crystal	case	functional	remark	result
gaseous ZrF3	name: zirconium trifluoride	PBE0-D3(BJ)//ωB97X-D3(BJ)	not checked against measurements	adiabatic ionization energy 7.91 eV; vertical electron affinity 0.88 eV; adiabatic electron affinity 0.90 eV; anion vertical detachment energy 0.98 eV
gaseous InPhCl	name: chloro(phenyl)indium	ωB97M-V//ωB97X-D3(BJ)	not checked against measurements	adiabatic ionization energy 6.78 eV
gaseous BH2(NEt2)	name: (diethylamino)borane	PBE0-D3(BJ)//ωB97X-D3(BJ)	not checked against measurements	adiabatic ionization energy 8.74 eV
gaseous P2	name: diphosphorus	r2SCAN-D4//ωB97X-D3(BJ)	not checked against measurements	adiabatic ionization energy 10.39 eV; vertical electron affinity 0.57 eV; adiabatic electron affinity 0.77 eV; anion vertical detachment energy 0.80 eV